crystal	space group	functional	remark	highest phonon wavenumber at q = 0 (without LO–TO splitting) [cm^-1]
InBPAs	P3m1	DFT (PBEsol)	without LO-TO splitting	693
Al4AsP3	R3m, no. 160	DFT (PBEsol)	without LO-TO splitting	454